Simulation summary

[PBE] stishovite (SiO2): energy relative to the P3221 structure = 185.7 meV/atom
[LDA] argutite (GeO2): energy relative to the P3221 structure = -201.8 meV/atom